{"formula": "wurtzite mercuric selenide", "sg": "P63mc", "case": "(11-20) facet", "xc": "DFT (PBEsol)", "ionization potential (IP) [eV]": 5.3, "experimental value": "HgSe (F-43m): ionisation energy = 5.8 eV (photoelectric threshold)"}
{"formula": "HfTaFe4", "sg": "P-3m1", "xc": "r2SCAN meta-GGA", "crystal density [g cm⁻³]": 11.52, "decomposition energy (negative if stable) [meV atom⁻¹]": 13, "E_coh [eV/atom]": 5.65, "DOS at the Fermi level [per eV per atom]": 0.70}
{"formula": "Ba3Hf2O7", "sg": "I4/mmm", "xc": "SCAN", "volume per atom [Å³/atom]": 16}
{"formula": "AgNi3O2F6", "sg": "P2/m", "xc": "r2SCAN+U", "remark": "the magnetic order is undecided", "net spin moment [μB/atom]": 0.0}
{"formula": "Ca2CrNbO6", "sg": "P21/c", "case": "start: r²SCAN", "xc": "G₀W₀@r2SCAN", "G0W0 quasiparticle band gap (r2SCAN starting point) [eV]": 3.00, "G0W0/r2SCAN lowest spin-allowed direct bandgap [eV]": 3.16, "CBM spin splitting (G0W0, r²SCAN starting point) [eV]": 0.00, "VBM spin splitting from G0W0 with an r2SCAN starting point [eV]": 0.00}
{"formula": "NbVCo", "sg": "Amm2", "xc": "DFT (PBEsol)", "volume per atom [Å³/atom]": 13}
{"formula": "Ti7Sn3H2", "sg": "Cmmm", "case": "(010) surface", "xc": "r2SCAN meta-GGA", "work function φ [eV]": 4.0}
{"formula": "Mg2CdO3", "sg": "P-3m1", "xc": "AFQMC on cohesion (against r2SCAN)", "change in cohesive energy on going from DFT to auxiliary-field QMC [eV/atom]": -0.07}